Simulation summary

With r²SCAN, we obtain for the (103) surface of Ca₄Ga₂N (I4₁/amd) a vacuum work function of 2.43 eV.